DFT (r2SCAN) predicts that substitutional Nb on the Al site in NiAs-type aluminium phosphide (P6_3/mmc) (1-in-24 replacement) has an a of 3.597 angstrom, a c-axis lattice parameter of 5.744 angstrom, a doped-site bond distance d_avg, averaged over the 6 nearest neighbours of 2.556 angstrom and a relative change in mean atomic volume of 0.623 %.